Computed values

Ni5Al6 in Immm, (001) facet, no spin
functional: r²SCAN
E_vac − EF: 4.77 eV

K2PdSb2 in Cmcm, (130) facet
functional: r2SCAN+rVV10
E_vac − EF: 2.52 eV

La12RuIr6 in R-3, (11-20) surface
functional: r²SCAN
E_vac − EF: 2.82 eV

MgCu2Si2 in I4/mmm, (101) facet
functional: r²SCAN
E_vac − EF: 3.66 eV

Ir2Sn2Sb in P63/mmc, (20-21) surface
functional: r²SCAN
E_vac − EF: 4.71 eV

LuIr2B2 in I4/mmm, (114) facet
functional: GGA-PBEsol
E_vac − EF: 4.03 eV

TiVN2 in R-3m, (10-14) facet
functional: r²SCAN
E_vac − EF: 3.14 eV

LaRh2Si2 in I4/mmm, (103) facet
functional: r²SCAN
E_vac − EF: 3.66 eV

KGd2H2S2 in R-3m, (01-15) surface
functional: r²SCAN
E_vac − EF: 2.73 eV

CsLa2Y2Te5 in P63/mmc, (0001) facet
functional: r2SCAN+rVV10
E_vac − EF: 1.66 eV

Ba2PdHO2 in Immm, (001) surface
functional: r2SCAN+rVV10
E_vac − EF: 1.31 eV

Ca3ZnO in Pm-3m, (210) facet
functional: r²SCAN
E_vac − EF: 2.85 eV